Computed values

- hexagonal SrCaGa2Sn2 [P6_3/mmc, no. 194]: r2SCAN Re(ε) at 633 nm 11, imaginary part of the relative permittivity at 633 nm 20
- CuAl2-type Ta2Ni [I4/mcm, no. 140]: r2SCAN worst-axis ρ_0λ 12.4 ×10⁻¹⁶ Ω m²
- LaCoAl4Si2 [P4/mmm]: r2SCAN reflectivity (450 nm) 54 %, reflectivity (550 nm) 53 %, reflectivity (633 nm) 55 %, reflectivity (650 nm) 55 %
- KSrF4 [I41/amd]: r2SCAN reflectivity (450 nm) 26 %, reflectivity (550 nm) 29 %, reflectivity (633 nm) 29 %, reflectivity (650 nm) 29 %
- NaCuSe3 [C2/c]: r2SCAN free-carrier plasma energy without interband screening 3.35 eV, lowest bare plasma energy over all polarisations 1.59 eV, lowest plasmon excitation energy 15.59 eV, plasmonic FOM (−Re ε/Im ε) at 633 nm 0.26, fraction of incident sunlight absorbed by an opaque specimen 59 %, T_lum (film thickness 10 nm) 57 %
- monoclinic Sc3Zn4Ga2 [C2/m, no. 12]: r2SCAN worst-axis ρ_0λ 19.5 ×10⁻¹⁶ Ω m², spin polarisation of the current -4 %
- tetragonal CaMnMo2O8 [I-4m2, no. 119]: r2SCAN+U EFG tensor eigenvalue V_zz for Ca 4.79 ×10²¹ V/m², (V_xx − V_yy)/V_zz at the Ca site 0.00, Ca quadrupolar coupling constant C_Q (absolute value) 4.73 MHz, highest Ca NQR frequency 1.01 MHz, EFG tensor eigenvalue V_zz for Mn 3.97 ×10²¹ V/m², (V_xx − V_yy)/V_zz at the Mn site 0.00
- monoclinic PdAg4Sn [C2/m, no. 12]: r2SCAN plasma energy 6.19 eV, RMS Fermi velocity 9.18 ×10⁵ m/s, ρ_0λ product 12.3 ×10⁻¹⁶ Ω m², min. plasma freq. 5.97 eV, largest intraband plasma frequency 6.37 eV, electrical resistivity times electron mean free path (ρ·λ) for transport along the best axis 11.9 ×10⁻¹⁶ Ω m²